First-principles data

We ran PET-MAD-S 1.6 (machine-learned potential) on WRu4Al3 [Cmmm] and found that its volume per atom is 14 Å3/atom.
We ran HSE12 on Na₂BrI [No. 166] (P2/m configuration, 50% heteroatomic pairs) and found that its theoretical band-gap energy is 4.7 eV.